First-principles data

compound	space group	case	method	result
W2CoPt	Pmm2	pressure: 4 GPa	DFT (r2SCAN)	unit-cell edge length a 2.689 Å; cell length b 4.354 Å; lattice parameter c 4.794 Å; ρ_calc 18.39 g/cm^3; nearest-neighbor distance averaged over all atoms 2.673 Å; shortest Co–neighbor distance in the first coordination shell 2.660 Å
Mn2AlAs3	P-6m2	at 3 GPa	DFT-PBEsol	unit-cell edge length a 3.713 Å; lattice parameter c 8.013 Å; ρ_calc 6.276 g/cm^3; nearest-neighbor distance averaged over all atoms 2.489 Å; shortest Mn–neighbor distance in the first coordination shell 2.449 Å; longest Mn–X distance (X = first-shell neighbor) 2.715 Å